Computed values

bromellite (beryllia), beryllium divacancy, energetically preferred configuration in each charge state | DD-r2SCAN (remark: the spin is unsure; not checked against measurements) | V_rel (q = -1, E_F = VBM): 5.4 Å3 | defect relaxation volume in charge state -1 at E_F = E_CBM: -2.7 Å3 | dΔE_f/dε for (001) in-plane biaxial strain (positive in tension), q = -1, ε_F = 0 at the VBM: -198 meV/% | dE_f/dε for uniaxial stress ∥ [100] (ε > 0 in tension, q = -1, E_F = E_VBM, min. over orientations): -81 meV/% | max ∂E_form/∂ε for [100] uniaxial stress, tension positive, maximum taken over orientations, charge state q = -1, ε_F = VBM: -70 meV/%
bare Ge(100) surface with buckled (asymmetric) dimers ordered p(2×2), reaction InMe3 → InMe2* + Me* (dissociative adsorption), in-plane supercell area 1.28 nm² | r2SCAN+rVV10 | d_In-Ge (new bond, final state): 2.62 angstrom | d_C-Ge (new bond, final state): 1.97 angstrom
pristine monoclinic ZrO2(-111), C atom (bonded to O and Co, and to O of the surface) of intact adsorbed dicobalt hexacarbonyl tert-butylacetylene, adsorbate coverage of 0.75 per nm² | PBEsol ΔSCF on r2SCAN+rVV10 geometries (remark: its lab check passed, but had no case like this; at best metastable, as a reacted form is lower; less sure, as electrons probably drifted into a level that the hole pulls down) | C 1s BE (vs. E_vac of the adsorbate-free surface, one-point calibration to experiment): 292.05 eV
α-quartz SiO2(10-10) with a vicinal silanol density of 7.6 nm⁻², etch step (*O)Si(OH)3 + H2O(g) + H2O(g) → *OH + H2O(g) + Si(OH)4(g) (H2O breaking the last Si-O back bond, with a second H2O as the proton's relay; once the site has reacted with 2 H2O), A_cell = 1.31 nm² | r2SCAN+rVV10 (remark: this method missed its lab check on barriers; a higher saddle may lie on the way; other bonds change too) | E(TS) − E(adsorbed reactants): 1.51 eV | relative TS energy (separated reactants = 0): 0.09 eV | backward barrier from the surface-bound products: 1.06 eV